With vdW-DF-cx, we obtain for BaPt₂As₂ (I4/mmm) an electronic density of states near the Fermi level (within about 0.4 eV) of 0.458 states/eV per atom.
With HSE06, we obtain for LaYFe₂CSi₂ (Cm) an electronic density of states near the Fermi level (within about 0.4 eV) of 0.291 states/eV per atom, a VRH shear modulus G of 73.57 GPa, an E_VRH of 180.7 GPa, a maximum zone-centre phonon frequency ω_max of the modelled cell of 809.9 1/cm, an alloy formation enthalpy from the C2/m parent compounds Y₂Fe₂CSi₂ and La₂Fe₂CSi₂ of 27.05 meV/atom and a Poisson's ratio (Hill) of 0.228.
With v2-sregTM, we obtain for InTe (Fm-3m) an electronic density of states near the Fermi level (within about 0.4 eV) of 0.452 states/eV per atom.
Calculations on Cu₅Ge (Cmmm) with PBEsol yield an electronic density of states near the Fermi level (within about 0.4 eV) of 0.322 states/eV per atom.
Calculations on neutral antisite Sn on the Bi sublattice in In₉SnBi₂ (P4/mmm) (periodic cell with 24 atoms) with AM05 (remark: doubtful: the cells may differ in a second way, such as a distortion that only some of them made, so their differences needn't come from the stated change) yield an electronic density of states near the Fermi level (within about 0.4 eV) of 0.480 states/eV per atom.
Calculations on a Pd-for-Cr substitution (6-fold site) in C14 Laves phase TiCr₂ (1 of 24 replaced) with r2SCAN+rVV10 yield an electronic density of states near the Fermi level (within about 0.4 eV) of 0.736 states/eV per atom.
With vdW-DF2, we obtain for a neutral missing Ir atom (site 2 of 3) in Sc₃Ir₂Co (P-3m1) (periodic cell with 36 atoms) an electronic density of states near the Fermi level (within about 0.4 eV) of 0.465 states/eV per atom, a total spin magnetic moment of the cell of 0.015 μB and a highest spin magnetic moment among all atomic sites of 0.005 μB.
With HSE06, we obtain for Zr₂Si₂TeSe (P4mm) an electronic density of states near the Fermi level (within about 0.4 eV) of 0.132 states/eV per atom, a VRH shear modulus G of 54.27 GPa, an E_VRH of 125.2 GPa, a C11 of 220.9 GPa, a C12 of 47.65 GPa and a C13 of 38.79 GPa.
With r2SCAN+rVV10, we obtain for a W-for-Ti substitution (next to 8 Ga and 4 Ti) in Ti₃Ga₅ (Pmmm) (1 of 12 replaced) an electronic density of states near the Fermi level (within about 0.4 eV) of 0.421 states/eV per atom.
Calculations on a neutral missing Si atom (site 1 of 4) in CaY₃Si₈ (P-4m2) (periodic cell with 24 atoms) with HSE06 yield an electronic density of states near the Fermi level (within about 0.4 eV) of 0.268 states/eV per atom.
Calculations on a Lu-for-Y substitution in Y₃Pt₂Au₃ (P31m) (1 of 9 replaced) with HSE06 yield an electronic density of states near the Fermi level (within about 0.4 eV) of 0.462 states/eV per atom.
With HSE12s, we obtain for YFe₂BSi (I4mm) an electronic density of states near the Fermi level (within about 0.4 eV) of 0.379 states/eV per atom, a spin polarization P close to the Fermi level of -31.52 % and a highest spin magnetic moment among all atomic sites of 3.305 μB.